At the LDA level, wurtzite AlN with 4.17% Ti on the cation sublattice and 4.17% C on the anion sublattice (unstressed single-domain crystal, disorder represented by a single Al₄₆Ti₂C₂N₄₆ quasirandom cell) (remark: not checked against measurements) shows a piezoelectric constant e33 of 1.71 C/m², a piezoelectric constant e31 of -0.65 C/m², a piezoelectric constant e15 of -0.32 C/m² and a piezoelectric constant e31,f of a clamped film of -1.22 C/m². At the r2SCAN+rVV10 level, wurtzite AlN doped with 16.7% B on the cation sites, with the dopants aligned in continuous columns along the c axis (relaxed lattice, Al₄₀B₈N₄₈ simulation cell, single ferroelectric domain) (remark: not checked against measurements) shows a piezoelectric constant e33 of 1.42 C/m², a piezoelectric constant e31 of -0.53 C/m², a piezoelectric constant e15 of -0.19 C/m² and a piezoelectric constant e31,f of a clamped film of -0.98 C/m². According to r²SCAN, Cr-substituted wurtzite AlN (4.17% cation-site substitution) (unstressed single-domain crystal, disorder represented by a single Al₄₆Cr₂N₄₈ quasirandom cell) (remark: not checked against measurements) has a piezoelectric constant e33 of 1.58 C/m², a piezoelectric constant e31 of -0.58 C/m², a piezoelectric constant e15 of -0.25 C/m² and a piezoelectric constant e31,f of a clamped film of -1.08 C/m². According to GGA-PBEsol, B-substituted wurtzite AlN (8.33% cation-site substitution) ((0001)-oriented film at +1% biaxial strain, single Al₄₄B₄N₄₈ special quasirandom structure, monodomain) (remark: not checked against measurements) has a piezoelectric constant e33 of 1.75 C/m², a piezoelectric constant e31 of -0.55 C/m², a piezoelectric constant e15 of -0.21 C/m² and a piezoelectric constant e31,f of a clamped film of -1.12 C/m². According to r²SCAN, wurtzite AlN with Dy on 8.33% of the cation sites (stress-free, one quasi-random Al44Dy4N48 cell, single domain) (remark: not checked against measurements) has a piezoelectric constant e33 of 1.61 C/m², a piezoelectric constant e31 of -0.62 C/m², a piezoelectric constant e15 of -0.32 C/m² and a piezoelectric constant e31,f of a clamped film of -1.17 C/m². At the r2SCAN+rVV10 level, La-substituted wurtzite Al₀.₇₅Sc₀.₂₅N (8.33% cation-site substitution) ((0001)-oriented film at -2% biaxial strain, single Al₃₂Sc₁₂La₄N₄₈ special quasirandom structure, monodomain) (remark: not checked against measurements) shows a piezoelectric constant e33 of 1.90 C/m², a piezoelectric constant e31 of -0.71 C/m², a piezoelectric constant e15 of -0.60 C/m² and a piezoelectric constant e31,f of a clamped film of -1.59 C/m². According to GGA-PBEsol, wurtzite GaN with Sc on 16.7% of the cation sites (stress-free, one quasi-random Ga40Sc8N48 cell, single domain) (remark: not checked against measurements) has a piezoelectric constant e33 of 1.16 C/m², a piezoelectric constant e31 of -0.48 C/m², a piezoelectric constant e15 of -0.28 C/m² and a piezoelectric constant e31,f of a clamped film of -0.92 C/m². According to GGA-PBEsol, polar o-ZrO₂ with 3.12% of the cations replaced by Te (stress-free, one Zr₃₁TeO₆₄ SQS, monodomain, 1 = long axis, 3 = polarization direction with fluorite as the nonpolar reference) (remark: not checked against measurements) has a piezoelectric constant e33 of -1.38 C/m², a piezoelectric constant e31 of -1.57 C/m², a piezoelectric constant e32 of -1.67 C/m², a piezoelectric constant e15 of -0.27 C/m² and a piezoelectric constant e24 of 0.74 C/m².